Simulation summary

Formula  Case  Method  Remark  Result
CHOH(ads) on NiAl(110) with Al/Ni termination  -  RPBE//rev-vdW-DF2  the same calculation in rev-vdW-DF2 missed its lab check  formation energy (against CH4(g), H2O(g) and H2(g)) 2.69 eV
low-cristobalite SiO$_{2}$ (101) facet terminated by single silanols at 4.9/nm²  C atom (in C7H12HfNO; bonded to H, 2 C and Hf; one of 5 alike) of the adsorbed product of the step O-Hf(C5H5)(NMe2)2* + H2O → O-Hf(C5H5)(NMe2)(OH)* + HNMe2 (earlier: HfCp(NMe2)3 binds at O-H and loses NMe2 as HNMe2), coverage = 0.61/nm2  HSE06 ΔSCF on r2SCAN+rVV10 geometries  not checked against measurements; the product may have lower forms  core-level C 1s binding-energy shift (relative to C bonded to H, 2 C and Hf in gaseous HfCp(NMe2)3) 0.39 eV
clean Ru(0001) surface  reaction RuO4 → RuO3* + O* at a full inhibitor layer of HCOOH (bound by HCOOH → CHO2* + ½ H2; 7.6 per nm²), less one molecule per cell,, cell footprint 1.57 nm², gas pressure set to 10 Pa  transition-state theory on rev-vdW-DF2//r2SCAN+rVV10  not checked against measurements; its electronic state is in doubt; the inhibitors move aside, over an unknown barrier; with estimated vibrations  Arrhenius activation energy of the reaction from the adsorbed state (250 °C) 1.06 eV; log10 of the rate constant of the reaction from the adsorbed state in s⁻¹ (250 °C) 3.0; log10 of the reverse rate constant in s⁻¹ (250 °C) 7.3; log10 of the forward rate per site in s⁻¹, ignoring the reverse reaction (250 °C) 3.0
spinel NiCo$_{2}$S$_{4}$  r2SCAN lattice parameters and atomic positions  LAK  -  ballistic conductance per area (across the (001) plane) 0.332 ×10¹⁵ S/m²; ballistic conductance per area (across the (110) plane) 0.370 ×10¹⁵ S/m²; ballistic conductance per area (across the (111) plane) 0.392 ×10¹⁵ S/m²
SiCl(ads) on Mo(110)  -  RPBE//rev-vdW-DF2  the same calculation in rev-vdW-DF2 missed its lab check; some starts fell apart, so it may be short-lived  formation energy (against SiH4(g), HCl(g) and H2(g)) -2.03 eV
reconstructed clean β-Si$_{3}$N$_{4}$(0001) surface after replacement of 2.7 N atoms per nm² with 3 F each  1.50 nm^2 surface supercell  r2SCAN+rVV10  a rebuilt layer, which a real surface needn't reach; from a provisional projection; this coverage is unstable against its neighbours, or a lower structure was missed  mean F-Si ICOHP (added F bonded to 1 Si) -9.06 eV; mean F-Si bond order ICOBI (added F bonded to 1 Si) 0.68
removal of one neutral oxygen atom from SOCl⁺ in vacuum to leave SCl⁺  -  ωB97M-V//ωB97X-D3(BJ)  not checked against measurements  dissociation energy at 0 K 4.85 eV
initially unpassivated copper (110) surface with iodine adsorbed to an areal density of 2.8 atoms/nm²  0.72 nm^2 surface supercell  RPBE//r2SCAN+rVV10  r2SCAN+rVV10 missed its lab check on level shifts  work function 4.25 eV; change in work function from the unmodified surface -0.05 eV